Simulation summary

Task: estimate the r²SCAN ΔSCF result for a Pt atom (bonded to 1 O at 2.02 Å and 9 Pt at 2.62 to 3.04 Å; bonded to the added O; 2.3 Å into the electrode from the electrode's outer plane) at interstitial O (2.9 Å into the electrode from the electrode's outer plane) in a stack of Pt(111)/a-HfO$_2$/Pt(111) (remark: atoms' shifts narrowly missed their lab check; one small model of the interface; the stack has a lower, rebuilt form; includes a wider rearrangement of the stack).
Answer: Pt 4f CLS vs. the same atom with the defect absent 0.51 eV